| Formula | Space group | Functional | Mean atomic volume [Å³ per atom] |
|---|---|---|---|
| Ni2AlSb | Pmm2 | DFT (PBE) | 15.0 |
| ordered Hf0.5Zr0.5O2 | Pmmn | DFT-LDA | 10.7 |